Calculated properties

In2O3 (cubic, Ia-3) with a substitutional Ti content of 4.8×10²⁰/cm³ (1.56% of In lattice sites), dopants: neutral and periodic, site neighbors: 6 O, lattice: undoped r2SCAN, site symmetry: 2, SOC: off | TASK on r2SCAN geometries (remark: the same calculation in HSE06 missed its lab check; another form is close in energy, and other methods may prefer it) | height of the Fermi level above the valence band top: 3.419 eV | absorption-edge blueshift: 0.763 eV | electron effective mass from the plasma frequency: 0.361 m₀ | unscreened plasma frequency: 1.35 eV
the reaction O2* → 2 O* on Ir(211) precovered with 1.6 (Cp) per nm², 1.82 nm² cell | optB88-vdW//rev-vdW-DF2 (remark: not checked against measurements) | ΔEr (each adsorbed species calculated separately): -2.63 eV
OH⁻-induced splitting of Si(OH)F2-OSiH3 (SiO2 model cluster) at its Si–O bond under aqueous conditions, plus 6 explicit H2O, etchant conc. 1 M, proceeding associatively | ωB97M-V/C-PCM//B3LYP-D4 (remark: this method missed its lab check) | relative Gibbs energy of the pre-reactive complex (25 °C, separated reactants as zero): -36.3 kJ mol⁻¹ | Gibbs free energy of the first transition state (Si-O bond formation) relative to the separated reactants at 25 °C: 0.0 kJ mol⁻¹ | free-energy difference at 25 °C (first intermediate, an adduct, minus separated reactants): -2.7 kJ mol⁻¹ | Gibbs energy ΔG at 25 °C of transition state 2 (3 hydrogen transfers) referenced to infinitely separated reactants: 9.9 kJ mol⁻¹ | Gibbs free energy of the second intermediate (adduct) relative to the separated reactants at 25 °C: -58.0 kJ mol⁻¹ | relative Gibbs energy of TS3 (Si-O scission, 25 °C, separated reactants = 0): 2.4 kJ mol⁻¹
molybdenum ditelluride (MoTe2) (space group #194), (0001) slab, 2H polytype, 28.4 Å slab, relaxed in the 1×1 cell, cut between atomic planes 3.52 Å apart, with Te outermost on both sides, for the Mo atom 1.79 Å below the outermost atom | r2SCAN+rVV10 | atomic displacement along the outward surface normal from the bulk-truncated position: 0.01 Å | in-plane shift Δr∥ from the bulk lattice site: 0.00 Å | partial charge from Bader analysis: 0.64 e | closest Mo-Te contact: 2.723 Å
amorphous In-Ga-Zn oxide (In:Ga:Zn = 1:1:4), Zn atom (with a share of the trapped electrons; neighbours O at 1.98, 2.04 and 2.13 Å; nearest metal Ga at 2.56 Å; 1.64 Å from the defect) at an O vacancy with one H 2.1 Å away (charge -1; as H on metal; the missing O was bonded to 1 Ga and 2 Zn; the metals nearest to the vacant site are Ga at 1.5 Å, Zn at 1.6 Å, Zn at 1.9 Å, Ga at 3.3 Å and Zn at 3.4 Å) | LAK ΔSCF on r2SCAN geometries (remark: not checked against measurements; a learned potential made the glass; it may ionize in a larger cell; metals trap two of the electrons, and in HSE06 such forms are almost never as stable as charge +1; without the cell's charged background, about 0.2 eV higher per unit of positive charge) | Zn 2p XPS binding energy shift vs. the mean over Zn atoms in the defect-free film: 0.15 eV
unsupported 6-cation-layer (100) slab cleaved from ferroelectric o-ZrO2 (Pca21), Ps ∥ c, clean 1×2 surface supercell, 2 Ga_Zr and 1 V_O per 51 Å² cell, placed in the central layers | one-shot HSE06 on r2SCAN+rVV10 orbitals and geometries (remark: not checked against measurements; the doped film is only metastable) | E_sol(Ga) per Ga, β-Ga2O3 absorbed, monoclinic ZrO2 expelled: 1.002 eV per Ga
H-covered diamond(001)-2×1, neutral Sn atom on C's site, 1.01 nm² cell | ωB97M-V//r2SCAN+rVV10 (remark: r2SCAN+rVV10 missed its lab check; includes a rearrangement of the surface) | segregation energy from the ninth to the sixth atomic layer, negative if favourable: -0.10 eV
H-terminated Si(110) (apart from the reaction site), band of the Si-Si stretch of SiH3 bonded to Si (mixed with the motion of the slab's own bonds; one mode per cell) at the reacting site after the step SiH3CH3(g) → SiH3* + CH3* (at two bonded surface atoms (bare Si and bare Si)), in-plane cell area of 1.3 nm² | r2SCAN+rVV10 (remark: the product may have lower forms; less sure, as it couples to atoms that were held) | ω_harm: 454 cm-1 | harmonic wavenumber after deuteration (H → D): 442 cm-1
amorphous In2O3, In atom (neighbours O at 2.08, 2.14, 2.26, 2.29 and 2.32 Å; H at 1.85 Å; nearest metal In at 3.04 Å; 1.85 Å from the defect) at an O vacancy holding one H (charge -1; as H on metal; the missing O was bonded to 4 In; nearest metals In at 1.9 Å, In at 2.2 Å, In at 2.4 Å, In at 2.4 Å and In at 3.4 Å) | HSE06 ΔSCF on r2SCAN geometries (remark: not checked against measurements; a learned potential made the glass; it may ionize in a larger cell; metals trap two of the electrons, and in HSE06 such forms are almost never as stable as charge +1; includes a lasting rearrangement of the glass; without the cell's charged background, about 0.2 eV higher per unit of positive charge) | In 3d XPS binding energy shift vs. the mean over In atoms in the defect-free film: -0.32 eV
monoclinic ZrO2 (space group P21/c), F on O's site next to Ga on Zr's site, charge -1, spin 1/2, on the O site with 3 Zr at a mean 2.09 Å, about C1 symmetry, nucleus: O with 1 Ga at 2.04 Å and 3 Zr at 2.13 to 2.25 Å, 2.04 Å from the atom with the most spin | PBEsol on HSE06 geometries (remark: this charge is never the stable one) | isotropic hyperfine parameter a for ¹⁷O: -45.7 MHz | uniaxial hyperfine constant b of the oxygen-17 nucleus (A∥ = a + 2b): -3.43 MHz | electric quadrupole interaction constant eQV_zz/h of O-17: -2.25 MHz | ∫(ρ↑ − ρ↓) dV over the atom's Voronoi cell: 0.035 electrons
Ag (space group Fm-3m), in shear on (110) along [001], other stresses relaxed | PBEsol (remark: past the first instability in r2SCAN) | true (Cauchy) shear stress when sheared by 17.5%: 7.50 GPa | true (Cauchy) shear stress when sheared by 21%: 8.27 GPa | true (Cauchy) shear stress when sheared by 24.5%: 8.37 GPa | true (Cauchy) shear stress when sheared by 26.2%: 8.27 GPa | true (Cauchy) shear stress when sheared by 28%: 8.02 GPa
hydroxylated wurtzite ZnO(0001), with 5.6 bridging OH per nm², ordered monolayer of the aminosilane C8H21NSi (O-H* + R-SiMe2(NMe2) → O-SiMe2R* + HNMe2, R = butyl) | r2SCAN+rVV10 on rev-vdW-DF2 geometries (remark: not checked against measurements; the polar slab has an unscreened field; a small difference, which magnifies errors) | ΔE per added molecule (2.22 → 2.77 molecules/nm², ΔE < 0 favorable): -1.4 eV
biaxially strained (+3.0%) clean Si(001)-(2×1), reaction Sb (adatom) + Si (top layer) → Sb (top layer) + Si (adatom) (an adatom's exchange into the top layer), A = 2.51 nm² per surface cell | r2SCAN+rVV10 (remark: a bare dimer is flat rather than buckled in some state; a structure isn't fully relaxed; its electronic state is in doubt; on this stretched face a flat dimer may be lower) | zero-point vibrational energy (ZPVE) correction to the reaction energy: -0.01 eV
the aqueous cleavage of the Si-O bond of Si(OH)3-OB(OH)2 (a cluster model of borosilicate glass) by HO2⁻ (keeping its O-O bond), 3 further explicit waters, etchant at 1 mol/L, associative path | ωB97M-V/C-PCM//B3LYP-D4 (remark: this method missed its lab check; the change with temperature is unreliable) | decadic logarithm of the Eyring–Polanyi rate per bond in s⁻¹ at 80 °C with etchant at 1 mol dm⁻³: 5.8
gas-phase protolysis SiH(N(CH3)2)3 + CH3OH → SiH(N(CH3)2)2(OCH3) + HN(CH3)2 | ωB97M-V//ωB97X-D3(BJ) | ΔH_rxn at 298 K: -46.8 kJ mol⁻¹ | ΔG_rxn (100 °C, 1 bar): -51.3 kJ mol⁻¹ | ΔG_rxn (200 °C, 1 bar): -52.6 kJ mol⁻¹ | ΔG_rxn (300 °C, 1 bar): -53.8 kJ mol⁻¹ | ΔG_rxn (400 °C, 1 bar): -55.0 kJ mol⁻¹
bare Ge(100), with buckled dimers (p(2×2)), one impact of a neutral 50 eV Ar atom, incident along the normal, aimed at a point 0.1 Å from the middle of the widest gap between the top atoms, on a line that passes 1.88 Å from Ge 1.6 Å below the top and 0.26 Å from Ge 3.0 Å below the top, slab at 0 K, depths below the host's highest atom, negative above it | r2SCAN molecular dynamics (remark: one trajectory, not a mean) | substrate kinetic energy Ek at 650.5 fs: 4.31 eV
α-cristobalite SiO2(101) surface with 4.9 single silanol groups per nm², band of the Si-O stretch of OH bonded to Hf and Si (one mode per cell) at the reacting site before the step O-HfCl3* + MeNH2 → O-HfCl2(NHMe)* + HCl (earlier: HfCl4 binds at O-H and loses Cl as HCl), in-plane cell area of 1.6 nm² | r2SCAN+rVV10 (remark: such values missed their lab check in r2SCAN+rVV10; less sure, as it couples to atoms that were held) | ω_harm: 829 cm-1 | harmonic wavenumber after deuteration (H → D): 809 cm-1
additional ruthenium atom in the amorphous La2Hf2O7 matrix, charge: 0, configurational average over supercells | r²SCAN (remark: not checked against measurements; a learned potential made the glass) | energy barrier to migrate 10 Å from the most stable site: 2.46 eV
ZrCl4 adsorbed on a bare amorphous HfO2 slab, coverage 0.84 per nm², reacted: split into ZrCl3 (on Hf and O) and Cl (on Hf), 1 Zr-Cl bond opened | RPBE-D3//r2SCAN+rVV10 (remark: not checked against measurements; one small patch, and a learned potential made the glass; other products may be lower) | reaction energy for chemisorption from the gas, with reaction at the surface (negative = exothermic): -3.17 eV
amorphous oxide with a metal composition of In:Ga:Zn = 3:2:1, O atom (bonded to 2 Ga and 1 Zn at 1.86 to 1.90 Å), undefected host, quenched structure no. 8 | r2SCAN with semicore states (remark: such values missed their lab check; a learned potential made the glass) | ¹⁷O quadrupole coupling constant (C_Q): 6.38 MHz
ordered Ga0.5Al0.5Sb (space group #115), Ge_{Ga}, ordered alloy, at the chemical-potential limit that minimizes the defect formation energy, μ_Ge = 0 eV and μ_Ga = -0.41 eV referenced to the elements | r2SCAN+rVV10 with HSE06 band edges (remark: not checked against measurements) | formation energy at the VBM for charge state +1: -0.01 eV | formation energy at the VBM for charge state -1: 2.30 eV | formation energy with the Fermi level at midgap: 0.53 eV
gaseous Co(CO)2(NO)(NMe3)⁻, doublet, in loosely held pieces, anion of: dicarbonyl(nitrosyl)(trimethylamine)cobalt | ωB97X-D3(BJ) | distance between the closest pair of cobalt and carbon atoms: 1.760 Å | distance between the closest pair of cobalt and nitrogen atoms: 1.721 Å
3C-SiC (space group F-43m) doped with 3.0×10²¹ cm⁻³ Pb occupying 6.25% of the Si sites, neutral dopants arranged periodically, fixed undoped r2SCAN cell, without spin-orbit interaction | HSE06 on r2SCAN geometries (remark: not checked against measurements) | no. of free carriers per dopant (host conduction or valence band): 0.00 | theoretical host bandgap before doping: 2.223 eV | theoretical minimum filled-to-empty band gap E_gap of the doped material across the Brillouin-zone sampling points: 2.271 eV
boron arsenide (BAs) (space group #216), uniaxial tension along [100] superimposed on a constant hydrostatic pressure of 8 GPa, other stress components relaxed, stress and strain relative to the hydrostatic state | r²SCAN | transverse strain perpendicular to the loading direction and to [010] at 15% tensile strain: -2.0 % | transverse strain perpendicular to the loading direction and to [010] at 17.5% tensile strain: -2.1 % | transverse strain perpendicular to the loading direction and to [010] at 20% tensile strain: -2.2 % | transverse strain perpendicular to the loading direction and to [010] at 22.5% tensile strain: -2.3 % | transverse strain perpendicular to the loading direction and to [010] at 25% tensile strain: -2.3 % | transverse strain perpendicular to the loading direction and to [010] at 27.5% tensile strain: -2.4 %
amorphous Ga-Zn oxide (Ga:Zn = 2:1), Zn atom (bonded to 4 O; 3.87 Å from the defect) at an O vacancy holding one H (charge -1; as H on metal; the missing O was bonded to 3 Ga; nearest metals Ga at 1.2 Å, Ga at 1.8 Å, Ga at 2.8 Å, Ga at 2.9 Å and Zn at 3.5 Å) | r²SCAN (remark: not checked against measurements; a learned potential made the glass; metals trap two of the electrons; without the cell's charged background, about 0.2 eV higher per unit of positive charge; with the core hole its sign may differ) | initial-state Zn 1s core-level shift (CLS) from the mean Zn binding energy in the defect-free film: -0.28 eV | change in the atom's initial-state Zn 1s binding energy on introducing the defect: -0.07 eV
the gas-phase ligand exchange Ga(C2H5)F2 + Zn(C2H5)2 → Ga(C2H5)2F + Zn(C2H5)F | collision-limit rate theory on r2SCAN-D4//ωB97X-D3(BJ) (remark: not checked against measurements; no saddle was found, and the real rate may be far lower; the pair may be trapped as a complex) | log10 rate constant (upper bound, cm3 molecule-1 s-1, 100 °C, high-P limit): -9.6 | log10 rate constant (upper bound, cm3 molecule-1 s-1, 200 °C, high-P limit): -9.6 | log10 rate constant (upper bound, cm3 molecule-1 s-1, 300 °C, high-P limit): -9.6 | log10 rate constant (upper bound, cm3 molecule-1 s-1, 400 °C, high-P limit): -9.6
SiH3Cl(ads) → SiH3(ads) + Cl(ads) on acac-precovered (2.6 nm⁻²) Co/Si-terminated CoSi(100), 1.56 nm² cell, acac: acetylacetonate | optB88-vdW//rev-vdW-DF2 (remark: the same calculation in rev-vdW-DF2 missed its lab check on clean surfaces' barriers; the barrier may be too high, as the path starts above the reactants' lowest state) | activation barrier relative to the adsorbed reactant: 0.64 eV | reverse activation barrier from the separately adsorbed products: 0.65 eV | Ea,app (from the gas-phase reactant): 0.07 eV
Si–N bond-breaking reaction of Si(OH)3-NHSiH3 (a cluster representing silicon nitride) with HF and H3PO4 in water, explicit solvation by 3 extra waters, 1 molar etchant in preassociated form, associative channel | LC-ωPBE-D3(BJ)/SMD//B3LYP-D4 (remark: this method missed its lab check) | Gibbs free energy of the intermediate (adduct) relative to the separated reactants at 25 °C: -20.8 kJ mol⁻¹
amorphous InGaO_x (In/Ga = 1/2), Ga atom (bonded to 5 O; 3.30 Å from the defect) at an O vacancy (charge +2; the missing O was bonded to 2 In and 1 Ga; nearest metals Ga at 2.0 Å, In at 2.1 Å, In at 2.5 Å, In at 3.0 Å and In at 3.2 Å) | r²SCAN (remark: not checked against measurements; a learned potential made the glass; without the cell's charged background, about 0.2 eV higher per unit of positive charge; with the core hole its sign may differ) | initial-state Ga 1s core-level shift (CLS) from the mean Ga binding energy in the defect-free film: 0.28 eV | change in the atom's initial-state Ga 1s binding energy on introducing the defect: 0.09 eV
unsupported 3-cation-layer (100) slab cleaved from ferroelectric o-Hf0.5Zr0.5O2 (Pca21), c-axis polarization, alternating hafnium and zirconium planes, uncovered surfaces | one-shot HSE06 on r2SCAN+rVV10 orbitals and geometries (remark: not checked against measurements) | parent-crystal ΔE vs. bulk monoclinic (P21/c): 66.1 meV per cation
protonolysis reaction WO(CH3O)F3(g) + CH3OH(g) → WO(CH3O)2F2(g) + HF(g) | CCSD(T)//ωB97X-D3(BJ) (remark: the same calculation in ωB97M-V missed its lab check on activation energies; the saddle lies below the separated products; its basis overbinds saddles with such heavy atoms, so the barrier is probably too low) | activation enthalpy at 298 K relative to the separated reactants on the singlet surface: -17.2 kJ mol⁻¹
rutile germanium dioxide (space group #136), As_{Ge}-F_{O} pair, charge +1, spin 1/2, about Cs symmetry, nucleus: F with 2 Ge at 1.92 to 1.98 Å, part of the defect, 2.25 Å from the atom with the most spin | r2SCAN on HSE06 geometries (remark: this charge is never the stable one) | ∫(ρ↑ − ρ↓) dV over the atom's Voronoi cell: 0.063 electrons